First-principles data

Crystal, Symmetry, System, Theory, Remark, Result
rhombohedral BiLiCl6, R-3, +1% uniaxial strain parallel to [0001], GGA-PBEsol, without LO-TO splitting, highest-frequency Γ mode without LO–TO splitting 267 1/cm
Fe4CoNi3, P4mm, +2.4% biaxial strain in the (100) plane, revPBE, -, D(E) averaged from about 0.2 eV below to about 0.2 eV above E_F 0.974 states/eV per atom; spin polarization around the Fermi energy -57.43 %; highest spin moment of any atom 2.614 Bohr magnetons